Relaxed structures from a DFT study of Si on Ga's site at the Sb core of the 30° Shockley partial in GaSb (F-43m)

They can include metastable forms and reference structures, such as a clean host or a free molecule. Learned potentials proposed many of the starting structures, and made any amorphous part.

The defect in the dipole's cell (Ga287Sb288Si, charge -1), relaxed in r2SCAN:
576
Lattice="23.1983 -21.2788 1.0439 21.9976 21.2788 -0.9209 0 0 17.3492" pbc="T T T"
Sb 13.519 10.174 -0.393
Ga 16.043 11.051 -0.251
Ga 31.078 11.073 -0.303
Sb 18.602 6.634 -0.204
Sb 26.131 6.627 -0.163
Ga 21.113 7.513 -0.164
Ga 28.625 7.509 -0.218
Sb 21.093 10.17 -0.175
Sb 28.595 10.163 -0.219
Ga 23.6 11.055 -0.165
Sb 16.074 13.716 -0.218
Ga 26.114 14.611 -0.152
Ga 26.199 3.973 -0.108
Sb 23.612 13.714 -0.124
Ga 18.597 14.595 -0.14
Sb 26.183 17.266 -0.058
Ga 16.371 0.419 0.034
Ga 23.827 0.432 0.045
Sb 18.665 17.253 -0.049
Ga 21.189 18.154 -0.018
Ga 13.996 -3.081 0.296
Ga 29.064 -3.097 0.26
Sb 34.229 -3.879 0.431
Ga 11.594 -6.759 0.543
Ga 34.212 -6.565 0.532
Sb 11.551 -4.127 0.555
Sb 9.082 -7.572 0.651
Ga 6.678 -3.058 0.783
Ga 36.775 -3.038 0.931
Sb 6.767 -0.402 1.009
Ga 4.296 0.457 1.055
Sb 44.588 -0.458 1.191
Ga 42.115 0.446 1.253
Sb 4.576 3.112 1.313
Sb 36.933 -0.393 1.411
Ga 7.137 3.963 1.389
Sb 7.188 6.632 1.485
Ga 37.317 4.054 1.626
Sb 37.357 6.692 1.662
Ga 9.724 7.487 1.675
Ga 12.258 11.093 1.747
Sb 12.31 2.976 1.818
Sb 34.831 3.22 1.828
Ga 32.361 7.565 1.803
Sb 32.344 10.203 1.833
Ga 14.819 3.93 1.931
Sb 14.794 6.603 1.852
Sb 29.887 6.635 1.94
Ga 17.312 7.499 1.948
Sb 17.308 10.164 1.931
Ga 29.946 3.98 2.005
Sb 22.375 6.626 2.012
Ga 24.877 7.51 2.007
Sb 24.851 10.166 1.999
Ga 19.824 11.048 1.99
Ga 27.352 11.051 1.96
Sb 19.845 13.708 2.031
Sb 27.35 13.708 2
Sb 10.189 -0.774 2.095
Sb 32.52 -0.437 2.128
Sb 19.936 3.09 2.055
Sb 27.462 3.088 2.063
Ga 22.438 3.971 2.071
Ga 22.357 14.598 2.053
Sb 22.415 17.255 2.143
Ga 24.923 18.163 2.12
Sb 25.131 -0.455 2.202
Ga 12.587 0.325 2.203
Ga 20.075 0.439 2.22
Ga 27.621 0.434 2.163
Sb 17.585 -0.448 2.252
Sb 20.263 -18.168 2.386
Ga 22.769 -17.269 2.353
Sb 22.836 -14.612 2.432
Ga 25.348 -13.726 2.443
Sb 20.331 -7.524 2.45
Ga 22.832 -6.641 2.435
Sb 22.767 -3.987 2.36
Ga 17.742 -3.097 2.381
Ga 25.27 -3.107 2.367
Ga 17.851 -13.709 2.496
Sb 17.856 -11.059 2.52
Sb 25.372 -11.068 2.472
Ga 20.354 -10.176 2.472
Ga 27.888 -10.19 2.518
Sb 27.88 -7.53 2.489
Ga 15.316 -6.65 2.526
Sb 15.257 -3.996 2.451
Sb 30.353 -3.981 2.472
Ga 32.862 -3.055 2.527
Ga 30.395 -6.641 2.57
Sb 32.945 -11.107 2.677
Ga 12.855 -10.226 2.66
Sb 12.843 -7.587 2.694
Sb 35.479 -7.504 2.736
Si 10.354 -3.226 2.731
Ga 34.808 0.707 2.66
Ga 7.857 -6.71 2.85
Sb 7.893 -4.051 2.916
Ga 38.012 -6.655 2.982
Sb 38.068 -3.994 3.073
Ga 40.618 -3.128 3.172
Sb 3.055 -0.448 3.217
Ga 8.13 0.399 3.26
Ga 0.581 0.453 3.288
Sb 40.886 -0.473 3.407
Ga 38.42 0.391 3.509
Sb 8.412 3.058 3.574
Sb 38.539 3.082 3.737
Ga 36.114 7.558 3.85
Ga 10.977 3.873 3.906
Sb 10.992 6.566 3.882
Sb 13.518 10.174 3.944
Ga 33.626 4.171 3.988
Sb 33.591 6.778 3.984
Ga 13.51 7.492 3.993
Ga 31.094 11.04 4.033
Sb 16.136 3.071 4.141
Sb 18.593 6.622 4.133
Ga 28.633 7.513 4.115
Sb 28.597 10.163 4.118
Ga 16.039 11.057 4.087
Sb 16.063 13.725 4.122
Sb 23.71 3.085 4.249
Sb 31.209 3.091 4.157
Ga 18.649 3.964 4.202
Ga 26.201 3.967 4.226
Sb 26.139 6.622 4.171
Ga 21.104 7.504 4.172
Sb 21.087 10.162 4.16
Ga 23.595 11.049 4.17
Sb 23.607 13.707 4.21
Ga 18.588 14.596 4.203
Ga 26.111 14.598 4.185
Ga 31.277 0.409 4.306
Sb 18.645 17.254 4.301
Sb 26.167 17.255 4.256
Ga 21.166 18.154 4.325
Sb 21.385 -0.451 4.374
Sb 28.809 -0.456 4.384
Ga 16.273 0.423 4.402
Ga 23.872 0.434 4.36
Sb 24 -18.161 4.516
Ga 26.526 -17.264 4.528
Sb 19.012 -3.992 4.545
Ga 21.503 -3.102 4.517
Sb 13.769 -0.485 4.474
Ga 19.022 -17.274 4.574
Sb 19.086 -14.616 4.645
Sb 26.598 -14.606 4.616
Ga 21.586 -13.726 4.608
Sb 21.603 -11.069 4.637
Ga 24.109 -10.185 4.636
Sb 24.092 -7.529 4.612
Ga 26.602 -6.652 4.641
Ga 19.078 -6.643 4.619
Sb 26.544 -3.997 4.559
Ga 14.002 -3.123 4.621
Ga 29.05 -3.101 4.602
Ga 29.126 -13.732 4.681
Sb 29.159 -11.065 4.702
Ga 16.607 -10.18 4.698
Sb 16.585 -7.531 4.679
Sb 14.122 -11.088 4.799
Ga 31.686 -10.185 4.818
Sb 31.699 -7.506 4.764
Sb 34.246 -3.881 4.765
Ga 11.571 -6.73 4.875
Ga 34.22 -6.568 4.865
Sb 11.533 -4.07 4.895
Sb 9.08 -7.595 5.003
Ga 6.675 -3.121 5.15
Ga 36.816 -3.082 5.246
Ga 34.895 0.701 5.173
Sb 6.781 -0.464 5.353
Ga 4.316 0.46 5.396
Sb 44.511 -0.456 5.561
Ga 42.032 0.446 5.639
Sb 4.581 3.116 5.647
Sb 37.176 -0.463 5.693
Ga 7.13 3.989 5.714
Sb 7.184 6.651 5.817
Ga 37.344 4.057 5.92
Sb 37.366 6.693 5.994
Ga 9.723 7.494 6.012
Sb 34.873 3.198 6.077
Ga 12.256 11.095 6.084
Sb 12.31 3.021 6.165
Sb 14.795 6.611 6.194
Ga 32.355 7.57 6.19
Sb 32.344 10.204 6.197
Ga 14.838 3.941 6.275
Ga 29.938 3.983 6.304
Sb 22.375 6.622 6.346
Sb 29.881 6.637 6.279
Ga 17.316 7.501 6.286
Ga 24.876 7.501 6.338
Sb 17.308 10.164 6.265
Sb 24.842 10.154 6.334
Ga 19.826 11.043 6.326
Ga 27.34 11.031 6.299
Sb 27.328 13.681 6.341
Sb 32.744 -0.379 6.41
Sb 19.944 3.087 6.388
Sb 27.456 3.087 6.402
Ga 22.443 3.968 6.406
Sb 19.847 13.702 6.364
Ga 22.357 14.594 6.387
Ga 24.923 18.158 6.449
Sb 17.643 -0.46 6.531
Ga 20.121 0.437 6.52
Ga 27.577 0.433 6.541
Sb 22.415 17.251 6.469
Sb 25.103 -0.459 6.56
Sb 20.246 -18.166 6.73
Ga 22.756 -17.266 6.696
Sb 22.766 -3.991 6.7
Ga 17.749 -3.111 6.704
Ga 25.267 -3.11 6.706
Ga 12.547 0.404 6.692
Sb 22.828 -14.609 6.773
Ga 17.858 -13.707 6.827
Ga 25.341 -13.719 6.783
Sb 25.371 -11.061 6.81
Ga 20.356 -10.178 6.81
Sb 20.331 -7.526 6.791
Sb 27.888 -7.518 6.826
Ga 22.831 -6.644 6.774
Sb 15.266 -4.021 6.781
Sb 30.375 -3.958 6.803
Ga 32.891 -3.015 6.849
Sb 17.859 -11.059 6.857
Ga 27.89 -10.181 6.858
Ga 15.331 -6.671 6.857
Ga 30.407 -6.624 6.902
Sb 32.943 -11.103 7.015
Ga 12.861 -10.248 6.981
Sb 12.861 -7.615 6.991
Sb 35.473 -7.503 7.078
Ga 7.824 -6.732 7.192
Ga 10.292 -3.252 7.151
Ga 38.003 -6.652 7.332
Sb 7.815 -4.094 7.291
Sb 38.045 -3.988 7.439
Ga 40.589 -3.116 7.522
Sb 3.049 -0.452 7.533
Ga 0.588 0.457 7.599
Ga 7.916 0.478 7.566
Sb 10.28 -0.661 7.74
Sb 40.757 -0.451 7.799
Ga 38.273 0.484 7.945
Sb 8.386 3.093 7.906
Sb 38.507 3.143 8.091
Sb 10.984 6.578 8.224
Ga 36.116 7.549 8.189
Ga 10.977 3.889 8.259
Ga 33.64 4.005 8.301
Sb 33.627 6.661 8.312
Ga 13.509 7.497 8.333
Sb 13.517 10.177 8.281
Ga 16.043 11.051 8.422
Ga 31.08 11.064 8.372
Sb 16.17 3.084 8.478
Sb 31.173 3.119 8.485
Ga 18.672 3.98 8.537
Sb 18.606 6.635 8.47
Sb 26.131 6.624 8.51
Ga 21.116 7.511 8.509
Ga 28.626 7.504 8.456
Sb 21.089 10.166 8.499
Sb 28.596 10.155 8.456
Ga 23.595 11.047 8.508
Sb 16.071 13.716 8.455
Sb 23.597 13.704 8.55
Ga 18.594 14.593 8.534
Ga 26.098 14.591 8.524
Ga 31.402 0.476 8.553
Sb 23.71 3.084 8.588
Ga 26.202 3.971 8.565
Sb 26.123 17.246 8.606
Sb 18.657 17.251 8.624
Sb 14.013 -0.486 8.749
Sb 21.363 -0.454 8.717
Sb 28.91 -0.447 8.684
Ga 16.46 0.444 8.702
Ga 23.844 0.431 8.708
Ga 21.178 18.152 8.656
Sb 24.001 -18.16 8.85
Ga 19.015 -17.267 8.92
Ga 26.525 -17.261 8.863
Sb 26.597 -14.604 8.95
Sb 19.005 -3.996 8.883
Sb 26.552 -3.986 8.896
Ga 21.498 -3.106 8.854
Ga 29.063 -3.097 8.934
Sb 19.078 -14.609 8.988
Ga 21.581 -13.723 8.95
Ga 29.124 -13.73 9.022
Sb 21.604 -11.066 8.977
Sb 29.157 -11.064 9.041
Ga 16.601 -10.193 9.037
Ga 24.11 -10.181 8.976
Sb 16.58 -7.543 9.023
Sb 24.097 -7.524 8.951
Ga 19.072 -6.648 8.959
Ga 26.608 -6.644 8.978
Ga 14.04 -3.145 8.963
Sb 14.109 -11.087 9.145
Sb 31.693 -7.501 9.103
Sb 34.229 -3.877 9.106
Ga 31.682 -10.179 9.155
Ga 11.616 -6.825 9.188
Ga 34.212 -6.563 9.206
Sb 11.63 -4.212 9.185
Sb 9.086 -7.585 9.334
Ga 6.611 -3.124 9.478
Ga 36.776 -3.037 9.606
Sb 6.652 -0.452 9.676
Ga 4.211 0.48 9.746
Sb 44.554 -0.459 9.878
Ga 42.09 0.448 9.934
Sb 4.565 3.123 9.99
Sb 36.933 -0.391 10.087
Ga 7.126 3.986 10.074
Sb 7.18 6.651 10.16
Ga 37.317 4.055 10.306
Sb 37.356 6.693 10.347
Ga 9.717 7.506 10.354
Ga 12.259 11.098 10.422
Sb 12.363 3.05 10.486
Sb 34.831 3.22 10.505
Sb 14.814 6.635 10.528
Ga 32.362 7.565 10.479
Sb 32.346 10.203 10.512
Ga 14.872 3.973 10.609
Sb 29.887 6.635 10.616
Ga 17.332 7.517 10.624
Sb 17.314 10.176 10.606
Ga 27.346 11.042 10.633
Sb 10.376 -0.673 10.707
Sb 19.95 3.093 10.728
Sb 27.461 3.088 10.738
Ga 22.447 3.974 10.744
Ga 29.946 3.98 10.681
Sb 22.379 6.628 10.686
Ga 24.879 7.508 10.68
Sb 24.847 10.161 10.673
Ga 19.83 11.054 10.665
Sb 19.844 13.711 10.706
Sb 27.34 13.692 10.672
Ga 22.354 14.597 10.729
Sb 32.518 -0.436 10.805
Ga 27.621 0.434 10.838
Sb 22.402 17.253 10.818
Ga 24.905 18.158 10.8
Sb 17.662 -0.453 10.905
Sb 25.131 -0.454 10.878
Ga 12.754 0.437 10.861
Ga 20.133 0.443 10.879
Ga 22.759 -17.264 11.031
Sb 22.766 -3.987 11.038
Ga 25.269 -3.106 11.043
Sb 20.255 -18.166 11.063
Sb 22.831 -14.609 11.109
Ga 25.342 -13.723 11.122
Sb 25.369 -11.065 11.149
Ga 20.354 -10.177 11.149
Sb 20.331 -7.524 11.13
Ga 22.832 -6.641 11.111
Sb 15.284 -4.018 11.134
Sb 30.352 -3.979 11.148
Ga 17.762 -3.107 11.052
Ga 17.85 -13.708 11.174
Sb 17.855 -11.059 11.2
Ga 27.884 -10.184 11.197
Sb 27.877 -7.525 11.166
Ga 15.327 -6.668 11.198
Ga 30.394 -6.64 11.246
Ga 32.862 -3.054 11.202
Ga 12.857 -10.228 11.337
Ga 10.349 -3.26 11.308
Ga 34.807 0.706 11.338
Sb 32.942 -11.093 11.351
Sb 12.85 -7.591 11.37
Sb 35.479 -7.5 11.411
Ga 7.835 -6.707 11.52
Sb 7.85 -4.067 11.584
Ga 38.013 -6.654 11.657
Sb 38.069 -3.992 11.749
Ga 8.127 0.442 11.734
Ga 40.619 -3.128 11.851
Sb 3.019 -0.454 11.903
Ga 0.553 0.458 11.966
Sb 40.878 -0.473 12.091
Ga 38.414 0.39 12.191
Sb 8.442 3.068 12.223
Sb 38.538 3.081 12.416
Sb 10.996 6.588 12.549
Ga 36.11 7.571 12.533
Ga 11.01 3.903 12.582
Sb 13.522 10.184 12.619
Ga 33.625 4.173 12.665
Sb 33.591 6.781 12.661
Ga 13.52 7.505 12.67
Ga 31.097 11.065 12.705
Sb 16.166 3.094 12.819
Sb 31.208 3.093 12.833
Sb 18.606 6.636 12.809
Sb 26.142 6.627 12.847
Ga 21.115 7.514 12.847
Ga 28.636 7.522 12.79
Sb 21.093 10.17 12.835
Sb 28.603 10.173 12.791
Ga 16.044 11.064 12.763
Ga 23.599 11.054 12.845
Sb 16.066 13.73 12.798
Sb 23.711 3.088 12.926
Ga 18.672 3.98 12.876
Ga 26.202 3.972 12.902
Sb 23.611 13.711 12.885
Ga 18.591 14.599 12.881
Ga 26.114 14.603 12.857
Sb 26.161 17.259 12.933
Ga 16.386 0.448 13.036
Ga 23.876 0.436 13.04
Ga 31.274 0.41 12.984
Sb 18.65 17.256 12.981
Ga 21.173 18.154 13.01
Sb 13.925 -0.476 13.061
Sb 28.805 -0.455 13.062
Sb 21.391 -0.448 13.059
Sb 23.993 -18.159 13.191
Ga 26.519 -17.263 13.211
Sb 19.01 -3.989 13.231
Sb 26.542 -3.995 13.237
Ga 21.503 -3.1 13.196
Ga 19.019 -17.272 13.253
Sb 19.084 -14.615 13.324
Sb 26.595 -14.605 13.292
Ga 21.584 -13.725 13.288
Sb 21.601 -11.067 13.316
Ga 24.108 -10.182 13.314
Sb 24.09 -7.527 13.291
Ga 19.075 -6.641 13.298
Ga 26.6 -6.65 13.32
Ga 14.021 -3.124 13.289
Ga 29.048 -3.1 13.279
Ga 29.122 -13.727 13.363
Sb 29.158 -11.062 13.378
Ga 16.605 -10.177 13.378
Sb 16.582 -7.529 13.365
Sb 31.699 -7.504 13.44
Sb 34.247 -3.881 13.441
Sb 14.115 -11.071 13.488
Ga 31.685 -10.182 13.497
Ga 11.573 -6.657 13.522
Ga 34.22 -6.567 13.541
Sb 11.545 -4.003 13.541
Sb 9.088 -7.566 13.668
Ga 6.668 -3.125 13.793
Ga 36.817 -3.083 13.923
Sb 6.876 -0.464 13.92
Ga 34.892 0.7 13.851
Ga 4.39 0.452 14.013
Sb 44.512 -0.456 14.247
Ga 42.033 0.446 14.321
Sb 4.59 3.109 14.314
Sb 37.172 -0.464 14.373
Ga 7.14 3.97 14.387
Sb 7.193 6.638 14.482
Ga 37.343 4.059 14.597
Sb 37.366 6.696 14.671
Ga 9.728 7.49 14.693
Sb 12.349 3.06 14.809
Sb 34.873 3.198 14.753
Ga 12.257 11.095 14.761
Sb 14.814 6.634 14.868
Ga 32.355 7.581 14.864
Sb 17.318 10.178 14.941
Sb 32.342 10.218 14.87
Ga 14.86 3.971 14.952
Ga 29.937 3.988 14.98
Sb 22.378 6.628 15.023
Sb 29.882 6.644 14.955
Ga 17.329 7.519 14.961
Ga 24.879 7.508 15.014
Sb 24.848 10.162 15.009
Ga 27.346 11.046 14.972
Ga 19.835 11.055 15.002
Sb 19.857 13.712 15.041
Sb 27.341 13.697 15.013
Sb 32.742 -0.379 15.086
Ga 12.552 0.425 15.114
Sb 19.944 3.093 15.069
Sb 27.455 3.09 15.079
Ga 22.443 3.973 15.084
Ga 22.368 14.603 15.064
Ga 24.953 18.166 15.136
Sb 25.095 -0.456 15.245
Sb 17.638 -0.447 15.226
Ga 20.117 0.442 15.205
Ga 27.572 0.436 15.221
Sb 22.438 17.259 15.153
Sb 20.248 -18.166 15.406
Ga 22.758 -17.267 15.375
Sb 22.83 -14.61 15.449
Sb 22.764 -3.987 15.38
Ga 17.738 -3.098 15.386
Ga 25.265 -3.107 15.384
Ga 17.857 -13.704 15.506
Ga 25.343 -13.719 15.461
Sb 17.857 -11.055 15.537
Sb 25.373 -11.061 15.485
Ga 20.354 -10.174 15.488
Ga 27.891 -10.181 15.536
Sb 20.327 -7.521 15.47
Sb 27.889 -7.519 15.502
Ga 15.318 -6.649 15.534
Ga 22.828 -6.64 15.452
Sb 15.251 -3.999 15.477
Sb 30.376 -3.959 15.479
Ga 32.89 -3.016 15.524
Ga 30.408 -6.625 15.58
Sb 32.946 -11.105 15.691
Ga 12.846 -10.195 15.661
Sb 12.83 -7.548 15.669
Sb 35.474 -7.503 15.753
Ga 10.302 -3.133 15.755
Ga 7.832 -6.692 15.856
Sb 7.847 -4.053 15.939
Ga 38.005 -6.652 16.009
Sb 38.048 -3.988 16.116
Ga 40.592 -3.117 16.199
Sb 10.424 -0.575 16.187
Sb 3.119 -0.445 16.18
Ga 8.032 0.442 16.158
Ga 0.642 0.452 16.258
Sb 40.761 -0.453 16.479
Ga 38.277 0.483 16.622
Sb 8.399 3.07 16.565
Sb 38.51 3.142 16.764
Ga 10.983 3.854 16.922
Sb 10.991 6.554 16.895
Ga 36.111 7.561 16.859
Ga 33.64 4.009 16.974
Sb 33.626 6.666 16.984
Ga 13.506 7.493 17.007
Ga 31.402 0.477 17.228
Sb 16.155 3.073 17.157
Sb 31.174 3.12 17.159
Ga 18.655 3.976 17.215
Sb 23.707 3.086 17.266
Sb 13.894 -0.44 17.366
Sb 21.339 -0.449 17.41
Sb 28.91 -0.447 17.359
Sb 24.016 -18.163 17.521
Ga 26.54 -17.266 17.537
Ga 21.491 -3.101 17.533
Ga 19.018 -17.269 17.595
Sb 26.605 -14.608 17.621
Ga 21.584 -13.724 17.625
Sb 24.098 -7.524 17.625
Ga 19.062 -6.638 17.635
Sb 18.996 -3.985 17.564
Sb 26.553 -3.987 17.57
Sb 19.081 -14.611 17.662
Ga 29.136 -13.745 17.693
Sb 21.605 -11.066 17.651
Sb 29.162 -11.075 17.714
Ga 16.597 -10.181 17.714
Ga 24.112 -10.181 17.65
Sb 16.568 -7.53 17.699
Ga 26.608 -6.644 17.653
Sb 14.102 -11.07 17.811
Ga 31.685 -10.185 17.831
Sb 31.695 -7.506 17.778
